{"compound": "monoclinic Ga2AlBN4", "space_group": "Pm, No. 6", "method": "SCAN", "remark": "doubtful: it includes the strain energy of another functional's geometry", "formation energy [eV per atom]": -0.81}
{"compound": "rhombohedral Ga4P2AsSb", "space_group": "R3m, No. 160", "method": "PBEsol", "formation energy [eV per atom]": -0.25}